First-principles data

Within ωB97X-D3(BJ), gaseous Si(CH3)3(OH) is found to have a dipole moment μ of 1.38 D.

Within ωB97X-D3(BJ), gaseous BBr2OCH(CH3)2 is found to have a dipole moment μ of 3.04 D.

gaseous In(CH3S)F2 was studied in ωB97X-D3(BJ), where its dipole moment μ equals 3.50 D.

Within ωB97X-D3(BJ), gaseous SiH2BrN(CH3)2 is found to have a dipole moment μ of 2.33 D.